{"compound": "rhombohedral Na2SnGeCl6", "space_group": "R3, No. 146", "system": "under uniaxial strain of -1.5% in the [1-100] direction", "method": "DFT-PBEsol", "strain energy Es [meV per atom]": 0.208, "uniaxial stress (tension positive) [GPa]": -0.164}
{"compound": "half-Heusler TaIrGe", "system": "(110) biaxial strain, ε = +2%", "method": "DFT-PBEsol", "strain energy Es [meV per atom]": 14.38, "mean in-plane stress (negative in compression) [GPa]": 6.303}
{"compound": "CuAuSn", "space_group": "I4/mmm", "system": "+1.5% biaxial strain in the (001) plane", "method": "r²SCAN+SOC", "remark": "doubtful", "strain energy Es [meV per atom]": 2.545}
{"compound": "CdSiP2", "space_group": "I-42d", "system": "+3.6% uniaxial strain along [110]", "method": "DFT-PBEsol", "strain energy Es [meV per atom]": 8.090, "uniaxial stress (tension positive) [GPa]": 3.357}
{"compound": "tetragonal Hg2Mg2Se3Te", "space_group": "P-4m2, No. 115", "system": "(100) biaxial strain, ε = +0.8%", "method": "DFT (r2SCAN)", "strain energy Es [meV per atom]": 0.835, "mean in-plane stress (negative in compression) [GPa]": 0.573}
{"compound": "monoclinic RbK2TlBr4", "space_group": "P2/m, No. 10", "system": "under biaxial strain of +3.6% in the (001) plane, other dimensions fixed", "method": "MACE-MPA-0 (machine-learned potential)", "strain energy Es [meV per atom]": 8.002, "mean in-plane stress (negative in compression) [GPa]": 0.873}
{"compound": "rhombohedral LaNiCuGa", "space_group": "R3m, No. 160", "system": "under uniaxial strain of -1.5% in the [1-100] direction", "method": "MACE-MPA-0 (machine-learned potential)", "strain energy Es [meV per atom]": 1.278, "uniaxial stress (tension positive) [GPa]": -1.439}
{"compound": "Si-III", "system": "under biaxial strain of -2.4% in the (001) plane, other dimensions fixed", "method": "vdW-DF2", "strain energy Es [meV per atom]": 14.44, "mean in-plane stress (negative in compression) [GPa]": -4.998}
{"compound": "tetragonal Ti2Pt2GeSi", "space_group": "P-4m2, No. 115", "system": "(001) biaxial strain, ε = -2.4%", "method": "DFT-PBEsol", "strain energy Es [meV per atom]": 13.01, "mean in-plane stress (negative in compression) [GPa]": -4.973}
{"compound": "β-GaN", "system": "(110) biaxial strain, ε = +3%", "method": "DFT (r2SCAN)", "strain energy Es [meV per atom]": 26.00, "mean in-plane stress (negative in compression) [GPa]": 11.81}
{"compound": "monoclinic BaCaNi", "space_group": "P2_1/m, No. 11", "system": "+2% [100] uniaxial strain, lateral dimensions fixed", "method": "r²SCAN+rVV10", "strain energy Es [meV per atom]": 0.888, "uniaxial stress (tension positive) [GPa]": 0.395}
{"compound": "Heusler HfPd2Sn", "system": "(001) biaxial strain, ε = +1.6%", "method": "SevenNet-l3i5 (machine-learned potential)", "strain energy Es [meV per atom]": -0.535, "mean in-plane stress (negative in compression) [GPa]": -0.238}
{"compound": "alpha-V2O5", "space_group": "Pmmn, No. 59", "system": "under uniaxial strain of +1.5% in the [010] direction", "method": "DFT-PBEsol", "strain energy Es [meV per atom]": 0.942, "uniaxial stress (tension positive) [GPa]": 1.619}
{"compound": "tetragonal Ga2Se2Te", "space_group": "I4_1md, No. 109", "system": "(100) biaxial strain, ε = +1.5%", "method": "MS1", "strain energy Es [meV per atom]": 2.592, "mean in-plane stress (negative in compression) [GPa]": 0.758}
{"compound": "rhombohedral Al4P2AsSb", "space_group": "R3m, No. 160", "system": "(0001) biaxial strain, ε = -1.5%", "method": "DFT (LDA)", "strain energy Es [meV per atom]": 5.315, "mean in-plane stress (negative in compression) [GPa]": -2.524}
{"compound": "CdP2", "space_group": "Pna21", "system": "-1% uniaxial strain along [010]", "method": "PBEsol+D3", "strain energy Es [meV per atom]": 0.428, "uniaxial stress (tension positive) [GPa]": -0.617}